Calculated properties

[DFT (r2SCAN)] Al4NiGdGe2 in R-3m, No. 166, substitutional Sn on the Ge site, 1 in 8: D(E) averaged from about 0.4 eV below to about 0.4 eV above EF = 0.220 states/eV per atom, spin polarization ratio near the Fermi energy = 4.59 %, total spin moment per cell = 27.94 μB, largest atomic spin magnetic moment = 7.080 μB
[DFT (r2SCAN)] V10Si6C in P-31m, neutral C-on-Si antisite, 34-atom cell: D(E) averaged from about 0.4 eV below to about 0.4 eV above EF = 0.638 states/eV per atom